{"compound": "amorphous In-Ga-Zn oxide (In:Ga:Zn = 1:2:1)", "system": "Ga atom (bonded to 4 O; 3.56 Å from the defect) at interstitial H (charge -1; as H on metal; nearest metals Zn at 1.6 Å, In at 2.2 Å, Ga at 2.2 Å, Ga at 3.3 Å and Zn at 3.6 Å)", "method": "DFT (r2SCAN)", "remark": "such values missed their lab check; a learned potential made the glass; usually not the lowest form at this charge; includes a lasting rearrangement of the glass", "⁷¹Ga quadrupole coupling constant (C_Q) [MHz]": -17.6, "asymmetry parameter η of the electric field gradient tensor": 0.33}
{"compound": "Mo–Cl bond scission of MoCl* to Mo* + Cl* over Mo(111)", "method": "r²SCAN+rVV10//rev-vdW-DF2", "remark": "the same calculation in rev-vdW-DF2 missed its lab check", "energy barrier for the surface reaction from the adsorbed initial state [eV]": 0.41}
{"compound": "Hf-doped SrTiO3 perovskite (1 Hf replacing Ti per 4 f.u.)", "system": "(001) epilayer with +2% strain along both in-plane directions, space group P1, referred to pseudocubic axes a ≤ b, monodomain, constant strain, 0 K", "method": "DFT (PBEsol)", "remark": "the same calculation in r2SCAN+rVV10 missed its lab check; for one orientation of the dopants; the cell is polar, so this may be a frozen ferroelectric's response; omits the quantum motion that keeps real SrTiO3 non-polar", "smallest principal value of the zero-frequency dielectric tensor": 51.0, "intermediate principal value of the static permittivity tensor": 65.1, "largest eigenvalue of the static dielectric tensor": 78.2}
{"compound": "otherwise adsorbate-free Si(001) 2×1 surface with one As atom in the subsurface directly under the adsorption site", "system": "reaction Cl* + H* → HCl(g) (recombinative desorption) at neighbouring atoms of two dimers in one row (Si-Cl and Si-H), surface supercell of 2.36 nm²", "method": "rev-vdW-DF2//r²SCAN+rVV10", "remark": "not checked against measurements", "reaction energy ΔE_r to the isolated products [eV]": 2.61}
{"compound": "β-Si3N4(0001) (OH: 6.0 nm⁻², NH: 6.0 nm⁻²)", "system": "etch step (*N)2(*NH)SiF + H2O(g) → (*N)(*NH)SiF(OH) + *NH (H2O breaking the Si-N back bond (to *N)), in-plane cell area of 1.50 nm²", "method": "HSE06-D3(BJ)//r²SCAN+rVV10", "remark": "one edge is a state of the slab's back; the saddle covers only a later part of the step; the saddle may be that of another motion; the surface is metastable, as it has a lower form", "computed electronic gap of the thin slab model at the TS geometry, counting surface states [eV]": 5.02}
{"compound": "process e⁻ + RuBr(CO)3 → RuBr(CO)2⁻ + CO (DEA, gas phase)", "method": "PBE0-D3(BJ)//ωB97X-D3(BJ)", "remark": "not checked against measurements", "thermochemical onset at 0 K [eV]": -1.30}
{"compound": "Ge0.875Sn0.125(001)-2×1 with H surface coverage, in-plane lattice constant fixed to that of Ge (ε = −1.9%)", "system": "reaction H* + H* → H2(g) (recombinative desorption) at the two atoms of one dimer (Ge-H and Ge-H), surface supercell of 2.56 nm²", "method": "transition-state theory on HSE06-D3(BJ)//r²SCAN+rVV10", "remark": "r2SCAN+rVV10 missed its lab check on barriers; one random arrangement of the alloy", "log10 of the rate coefficient for crossing the barrier, in s⁻¹, at 300 °C": -4.1, "log10 of the rate coefficient for crossing the barrier, in s⁻¹, at 400 °C": -1.4, "log10 of the rate coefficient for crossing the barrier, in s⁻¹, at 500 °C": 0.5}
{"compound": "bare Rh(111)", "system": "reaction BuSH → C4H9S* + H* (by C-H scission; BuSH = butanethiol), 0.99 nm² cell, gas at 10 Pa", "method": "transition-state theory on rev-vdW-DF2//r²SCAN+rVV10", "remark": "this method missed its lab check on sticking probabilities; a lower path may exist; its electronic state is in doubt; r2SCAN+rVV10's magnetism here may be an artefact; with estimated vibrations", "lg(k/s⁻¹) for the reaction starting from the adsorbed state, 250 °C": 7.3}
{"compound": "hydroxylated monoclinic HfO2(001), with 7.6 bridging OH per nm²", "system": "Hf atom (in C9H24HfN3; bonded to 3 N, and to 3 O of the surface) of the adsorbed product of the step O-H* + Hf(NEtMe)4 → O-Hf(NEtMe)3* + HNEtMe, coverage 0.95 per nm²", "method": "HSE06 ΔSCF on r²SCAN+rVV10 geometries", "remark": "its lab check passed, but had no case like this; the product may have lower forms; less sure for a transition metal in a compound", "Hf 4f7/2 BE shift from the substrate signal [eV]": -0.75}
{"compound": "hexagonal lanthanum sesquioxide", "space_group": "P-3m1, No. 164", "system": "interstitial tungsten (W_i)", "method": "hybrid DFT (HSE06)", "remark": "a lower state may be missing; spin-orbit coupling matters here, and is left out; less sure for a partly filled d or f shell; r2SCAN misplaces the host's 4f levels; the host's gap may be too narrow; this method missed its lab check", "ε(+2/+4) − E_v [eV]": 3.00, "E_c − ε(+2/+4) [eV]": 2.27, "ε(+1/+2) − E_v [eV]": 3.45, "E_c − ε(+1/+2) [eV]": 1.83, "ε(0/+1) − E_v [eV]": 4.09, "E_c − ε(0/+1) [eV]": 1.18}
{"compound": "a-InGaZnO (In:Ga:Zn = 2:1:2)", "system": "In atom (bonded to 5 O; to 4 O without the defect; 2.84 Å from the defect) at interstitial H (charge -1; as a hydroxyl; nearest metals Zn at 2.6 Å, In at 2.7 Å, In at 2.7 Å, In at 2.8 Å and Zn at 3.0 Å)", "method": "DFT (r2SCAN)", "remark": "such values missed their lab check, which had only other elements; a learned potential made the glass; metals trap two of the electrons, and in HSE06 such forms are almost never as stable as charge +1; includes a lasting rearrangement of the glass", "nuclear quadrupole interaction constant C_Q(¹¹⁵In) [MHz]": 133, "asymmetry parameter η of the electric field gradient tensor": 0.87}
{"compound": "production of NH2⁻ plus SbH2 by dissociative attachment of a free electron to vapor-phase SbH2(NH2)", "method": "ωB97M-V//ωB97X-D3(BJ)", "remark": "not checked against measurements", "thermochemical onset at 0 K [eV]": 1.86}
{"compound": "gas-phase dissociative electron attachment e⁻ + [AlMe2(OiPr)]2 → AlMe2(OiPr)⁻ + AlMe2(OiPr)", "method": "ωB97M-V//ωB97X-D3(BJ)", "remark": "not checked against measurements", "thermochemical onset at 0 K [eV]": 2.79}
{"compound": "ZnInGaO4 (IGZO)", "space_group": "R3m, No. 160", "system": "phosphorus incorporated on the oxygen sublattice (P_O), ordered model, off-center P at the O site with 3 Ga and 1 Zn neighbors, q = +1, defect density 1e20 cm⁻³, without phonon-carrier scattering, isotropic average", "method": "PBEsol (partly with r²SCAN force constants) + T-matrix and Boltzmann transport", "remark": "the same calculation in r2SCAN missed its lab check on dopants that give free carriers; the defect's scattering is probably a little low; the real, disordered material conducts heat much less well", "lattice contribution to the thermal conductivity at 200 K [W/mK]": 27.3, "lattice contribution to the thermal conductivity at 400 K [W/mK]": 13.0, "lattice contribution to the thermal conductivity at 600 K [W/mK]": 8.64}
{"compound": "aqueous cleavage of the Hf-N bond of Hf(NH2)3-NHHf(NH2)3 (a cluster model of a nitrogen-rich nitride of Hf) by H2O2 (keeping its O-O bond)", "system": "explicit solvation by 3 further H2O, 1 mol dm⁻³ etchant, mechanism in which the metal first coordinates the new ligand", "method": "r²SCAN-D4/SMD//B3LYP-D4", "remark": "this method missed its lab check; includes the metal's uptake of water; the metal may hold too few waters; forms with a further bridge, which can be much lower, were left out", "ΔG of the reactant complex vs. separated reactants (25 °C) [kJ mol⁻¹]": -342.9, "free energy of the Hf–O bond-forming transition state TS1 relative to the isolated reactants at 25 °C [kJ mol⁻¹]": -333.1, "free energy of intermediate 1 (bond not yet cleaved, new ligand other than water bound to the metal) at 25 °C with respect to the separated reactants [kJ mol⁻¹]": -415.1, "G(TS2) − ΣG(isolated reactants) for the Hf–O bond-forming step at 25 °C [kJ mol⁻¹]": -386.7, "G_rel of intermediate 2 after coordination of a new non-water ligand to the metal and before bond cleavage (25 °C, reference: separated reactants) [kJ mol⁻¹]": -491.5, "free energy of the product complex with respect to the isolated reactants at 25 °C [kJ mol⁻¹]": -458.8}
{"compound": "Si DB backed by three O atoms near the Si(110)/SiO2 interface", "system": "4.3 Å into the a-SiO2 layer from interface 2, E_F at E_V(Si), reference: H2 molecules", "method": "HISS", "remark": "one site in one model; not checked against measurements", "formation energy starting from the H-saturated site, charge state q = +1 [eV]": 0.98, "formation energy starting from the H-saturated site, charge state q = 0 [eV]": 2.06, "formation energy starting from the H-saturated site, charge state q = -1 [eV]": 4.46}
{"compound": "organosilicate glass (SiCOH) with CH3/Si = 2/3 (Si27C18O45H54 model)", "system": "reaction Si-O + NH3 → Si-NH2 + H-O of one molecule with one Si-O bond, at one typical 1.61 Å bond of the attacked SiO4 unit, leaving O shared by 2 Si with a bond angle of 139°, product-state values", "method": "r²SCAN+rVV10", "remark": "the glass is a bond-switching model", "r(Si_attacked–O_leaving) [angstrom]": 4.07, "distance of the molecule's nitrogen atom from the attacked silicon atom [angstrom]": 1.70, "separation of the migrating hydrogen from the molecule-derived nitrogen [angstrom]": 1.93, "interatomic distance between the departing O and the migrating H [angstrom]": 0.98}
{"compound": "gas-phase dissociation HNMe2⁺ → CH2NHMe⁺ + H", "system": "parent molecule: dimethylamine", "method": "ωB97M-V//ωB97X-D3(BJ)", "remark": "not checked against measurements", "dissociation energy at 0 K [eV]": 1.49}
{"compound": "α-quartz SiO2", "space_group": "P3221", "system": "B on Si's site next to a vacancy of O, charge 0, spin 1/2, about C1 symmetry, nucleus: O with 2 Si at 1.61 to 1.62 Å, 1.62 Å from the atom with the most spin, the lower in isotropic coupling's size of 2 such", "method": "PBEsol on HSE06 geometries", "¹⁷O isotropic hyperfine coupling constant [MHz]": -93.2, "anisotropic ¹⁷O hyperfine coupling constant b (A∥ = a + 2b) [MHz]": -7.20, "¹⁷O quadrupole coupling constant [MHz]": -5.24, "net spin within the atom's Voronoi cell [electrons]": 0.055}
{"compound": "gaseous Si(nPr)F3", "method": "PBE0-D3(BJ)", "dipole moment [D]": 2.68, "highest occupied molecular orbital (HOMO) energy [eV]": -9.43, "computed HOMO–LUMO gap [eV]": 9.11, "ZPVE [kJ mol⁻¹]": 272.4, "S° at T = 298 K [J/(mol K)]": 381, "harmonic frequency of the mode with the highest IR intensity [1/cm]": 964}
{"compound": "gaseous RuCl(CO)3⁻", "system": "singlet, anion of: tricarbonylchlororuthenium", "method": "ωB97X-D3(BJ)", "interatomic distance d(Ru-Cl) [angstrom]": 2.401, "minimum Ru–C distance between central atom and ligand [angstrom]": 1.824, "longest Ru–C distance from the central atom to a ligand [angstrom]": 1.898, "smallest angle subtended at ruthenium by two bonded carbon atoms [°]": 89, "largest C–Ru–C bond angle [°]": 142, "min ∠C-Ru-Cl [°]": 94}
{"compound": "dissociative (e,2e) reaction of gas-phase AsO2I leading to neutral AsOI and the O⁺ ion", "method": "r²SCAN-D4//ωB97X-D3(BJ)", "remark": "not checked against measurements", "thermochemical onset at 0 K [eV]": 16.81}
{"compound": "reaction C2H5Cl(g) → CH3CHCl(g) + H(g)", "system": "parent molecule: chloroethane", "method": "r²SCAN-D4//ωB97X-D3(BJ)", "remark": "not checked against measurements", "BDE at 0 K [eV]": 3.86}
{"compound": "[Bi(NH2OH)(H2O)7]³⁺(aq)", "system": "dodecahedral, singlet, ligand bound by 1 O on N, protonated at amine N; ligand, in any protonation state: hydroxylamine", "method": "B3LYP-D4/C-PCM with no outer waters", "bond length from Bi to the ligand's O on N [Å]": 2.306, "shortest Bi–OH2 bond length [angstrom]": 2.504, "greatest bismuth–oxygen bond length to an aqua ligand [angstrom]": 2.625}